Calculations on ordered Mg$_{0.5}$Zn$_{0.5}$SiN$_{2}$ [I$\bar{4}$] with r2SCAN+rVV10 yield a calculated minimum direct band gap of 4.089 eV.

Calculations on PdNiSi$_{2}$ [Cm] with HSE06 yield a calculated bandgap energy of 0.0 eV.